formula  space group  system  theory  remark  ΔEB(Mo 3d) w.r.t. perfect bulk (initial-state approx., 1 atom, 2.8 Å from defect center) [eV]  initial-state Mo 3d core-level shift (CLS) in binding energy vs. pristine bulk, mean over 2 atoms 2.9 Å from the defect centre [eV]  initial-state S 2p core-level shift (CLS) in binding energy vs. pristine bulk, mean over 3 atoms 3.1 Å from the defect centre [eV]  initial-state S 2p core-level shift (CLS) in binding energy vs. pristine bulk, mean over 6 atoms 3.2 Å from the defect centre [eV]  ΔEB(S 2p) w.r.t. perfect bulk (initial-state approx., 1 atom, 3.7 Å from defect center) [eV]  ΔEB(Mo 3d) w.r.t. perfect bulk (initial-state approx., 1 atom, 4.1 Å from defect center) [eV]
molybdenite (MoS₂)  P6₃/mmc  defect pair of the H interstitial and P substituting for S, polytype 2H, measured unit-cell dimensions, charge q = 0  r²SCAN  such values missed their lab check, which had only other elements  -0.23  -0.23  0.06  0.00  -0.03  0.04